* Pd5Se [C2/m], (010) surface, 4.3 Å film: HISS work function 5.10 eV
* Cu2CoSiO5 [C2/m], neutral Si-on-Co antisite, 36-atom cell: HSEsol (remark: doubtful) calculated widest gap near the Fermi level 0.703 eV, calculated gap between filled and empty levels 0.290 eV, net spin moment of the cell 11 μB, largest spin moment on one atom 2.730 μB
* BrCoSe [#12], free-standing 2D crystal, 2-layer slab: rVV10 mean electron effective mass 0.43 m_e
* C₂GaSbSc₄ [#187]: HSE06 density of states within about 0.4 eV of the Fermi level 0.209 states/eV per atom